Calculated properties

DFT-r2SCAN run on Y3Cu4Si2 (C2/m) finished: density of states N(E) averaged over approximately EF ± 0.4 eV = 0.431 states/eV per atom
DFT-HSE06 run on InV4C2Sb (No. 187), zirconium replacing vanadium (Zr_{V}) (site 2 of 2), 1 of 16 replaced finished: density of states N(E) averaged over approximately EF ± 0.4 eV = 0.463 states/eV per atom
EAM (force field) run on Pt9TiZr2 (No. 164) finished: S-wave velocity of the polycrystalline material = 0.933 km/s, Debye characteristic temperature from elastic data = 123.9 K
DFT-r2SCAN run on Pd3Mg2As2(100) surface (No. 12), 9.5 Å slab (remark: doubtful) finished: density of states N(E) averaged over approximately EF ± 0.2 eV = 0.485 states/eV per atom
DFT-r2SCAN run on Al3Cu2 (No. 164), beryllium replacing copper (Be_{Cu}), 1 of 12 replaced finished: density of states N(E) averaged over approximately EF ± 0.4 eV = 0.239 states/eV per atom
HSEsol run on NiB(110) surface (No. 141), 6.2 Å slab finished: theoretical bandgap = 0.00 eV; vs observed: bulk NiB (Cmcm): band gap 0 eV (metallic, no gap)
DFT-r2SCAN run on Sn2GeSeTe2 (No. 156), neutral antisite tin on the tellurium sublattice (Sn_{Te}) (site 3 of 4), simulation box of 48 atoms finished: average nearest-neighbor outward relaxation at the defect site = -0.152 Å, largest displacement magnitude among host-lattice atoms = 0.178 Å
WC run on Ni2PdSc3(110) surface (No. 123), 9.0 Å slab finished: theoretical bandgap = 0.00 eV
DFT-PBEsol run on Al11RhCa (No. 2), neutral aluminum monovacancy (V_{Al}) (next to 9 Al, 2 Ca and 1 Rh), 26-atom supercell, elemental reference states finished: formation enthalpy = 0.63 eV
MACE-MPA-0 (machine-learned potential) run on pyrite-type PdN2 (Pa-3), Ca substituting for Pd, 1 in 8 finished: substitution energy E_sub = -3.29 eV
DFT-PBEsol run on RbNaTlBi (R3m), (11-20) surface, 10.6 Å film finished: surface energy per unit area = 0.27 J/m2
DFT-r2SCAN run on AlCoLa(010) surface (No. 12), 8.9 Å slab finished: average nearest-neighbour interatomic distance = 2.392 Å, slab thickness between the outermost nuclei = 7.048 Å, minimum interatomic distance = 2.332 Å
PBEsol+D3 run on ordered AlP0.4As0.2Sb0.4(100) surface (No. 44), 4.1 Å slab (remark: doubtful: it includes the strain energy of another functional's geometry) finished: surface energy per unit area = 0.79 J/m2
DFT-r2SCAN run on Rh4YMgSb2(11-20) surface (No. 166), 11.1 Å slab finished: electron work function = 3.94 eV
DFT-r2SCAN run on SnZn8Mg3 (No. 156) finished: length of lattice vector a = 5.168 Å, c-axis length = 8.654 Å
TASK run on LaNa3Cl6 (No. 148), neutral sodium interstitial (Na_{i}), simulation box of 30 atoms finished: total magnetic moment per cell = 1 μ_B, maximum local spin moment = 0.342 μ_B